First-principles data

At the r2SCAN level, an O atom (bonded to 1 Ga and 3 Zn; 3.65 Å from the defect) at interstitial H (charge -1; as a hydroxyl; nearest metals Ga at 2.6 Å, Zn at 2.6 Å, Zn at 2.7 Å, In at 3.0 Å and Ga at 3.2 Å) in amorphous InGaZnO4 (remark: not checked against measurements; a learned potential made the glass; it may ionize in a larger cell; metals trap two of the electrons, and in HSE06 such forms are almost never as stable as charge +1; includes a lasting rearrangement of the glass; without the cell's charged background, about 0.2 eV higher per unit of positive charge; with the core hole its sign may differ) shows an O 1s binding energy shift in the initial-state approximation, relative to the O mean in the pristine film of 0.29 eV and an O 1s BE shift (initial state only, same atom, defective minus pristine) of 0.03 eV.